an N dangling bond (backed by three Ga) with O in place of the N near the interface of Si3N4 on the polar faces of GaN, 1.0 Å into the GaN from interface 2, the N face, (000-1), of GaN against Si3N4 by HISS (remark: one site in one model; shallow levels aren't counted) → stable charge across the gap of GaN 0.00 e
an N dangling bond (backed by three Ga) with O in place of the N near the interface of SiO2 on the polar faces of GaN, 1.1 Å into the GaN from interface 2, the N face, (000-1), of GaN against SiO2 by HISS (remark: one site in one model; shallow levels aren't counted) → stable charge across the gap of GaN 0.00 e